RbAu₂AsS₄ (I222) / PBEsol / V/N 26.3 Å³ per atom
2Ha-tantalum diselenide, Pt_{Ta}, 1 of 8 replaced / rVV10 (remark: doubtful: the cell may not be fully relaxed) / near-Fermi-level density of states (DOS, window half-width ≈ 0.4 eV) 0.485 states/eV per atom